Computed values

According to rev-vdW-DF2, LiZnPSe4 (I-4, no. 82) has a hole eff. mass (directional harmonic avg.) of 0.685 m0.
According to r2SCAN+D3(BJ), a sheet of 1T-tin disulfide (N = 4 layers) has a hole eff. mass (directional harmonic avg.) of 2.295 m0.
At the PBEsol+D3(BJ) level, Al3As2Sb (I-4m2, no. 119) shows a hole eff. mass (directional harmonic avg.) of 0.207 m0.
According to LDA, a sheet of Hf2ZrS6 (R-3) (2 layers) has a hole eff. mass (directional harmonic avg.) of 0.234 m0.